First-principles data

| Crystal | Symmetry | Functional | Mean atomic volume [Å3/atom] |
|---|---|---|---|
| Y3BPI | P3m1 | r2SCAN | 24.5 |